Formula  Symmetry  System  Method  Remark  Result
InGaSe2  P3m1  sheet, 3 layers  rev-vdW-DF2  -  conduction-band effective mass 0.13 mₑ
Ge₅Si₇C₄  P1  neutral Si-site vacancy (V_Si) (site 1 of 7), supercell of 32 atoms  r2SCAN  -  average DOS within approximately ±0.4 eV of the Fermi level 0.139 states/eV per atom
TaCr2  Fd-3m  -  optB88-vdW  -  average DOS within approximately ±0.4 eV of the Fermi level 1.092 states/eV per atom
LuH₂Br  -  neutral Br-site vacancy (V_Br) in a sheet, supercell of 32 atoms  HSE12  -  ionization energy 4.5 eV
B6N3P2As  P3m1  neutral As vacancy, 48-atom cell  r2SCAN  -  average nearest-neighbor outward relaxation at the defect site -0.135 Å; largest displacement of a host atom 0.299 Å
Nb₂W₆Mo₃(100) slab  C2/m  slab thickness = 14.2 Å  r2SCAN+SOC  doubtful: it includes the strain energy of another functional's geometry  surface energy γ 3.7 J/m^2
PdAu₃In₃Sn₃  P3m1  -  MS0  doubtful  average DOS within approximately ±0.4 eV of the Fermi level 0.309 states/eV per atom
alpha-FeSi₂(001) slab  -  slab thickness = 10.2 Å  TM  doubtful: it includes the strain energy of another functional's geometry  surface energy γ 2.4 J/m^2
Pb4CdSTe4  R-3m  -  HSE06  -  theoretical band-gap energy 0.9 eV
KSrBi  P4/nmm  -  evGW0@r2SCAN  -  theoretical band-gap energy 1.6 eV
Y2AuP2O  C2/m  (110) surface, 7.7 Å film  PBEsol  -  CBM depth below vacuum 3.3 eV
Mg₂Zn₂Al  P4/mbm  -  N12  -  lowest optical-branch frequency at the BZ center (negative for an imaginary mode) 80.10 1/cm
PtAg₂  P2/m  -  HSE06  -  average DOS within approximately ±0.4 eV of the Fermi level 0.293 states/eV per atom
AgGeSiP₃(010) slab  Cm  slab thickness = 5.6 Å  PBEsol  -  average DOS within approximately ±0.2 eV of the Fermi level 0.370 states/eV per atom
HoTl₃(111) slab  Pm3̄m  slab thickness = 5.4 Å  r2SCAN  doubtful: it includes the strain energy of another functional's geometry  surface energy γ 0.5 J/m^2
Cd₂Zn₃S₅(010) slab  Cm  slab thickness = 7.8 Å  r2SCAN+D3(BJ)  -  ionization energy 6.3 eV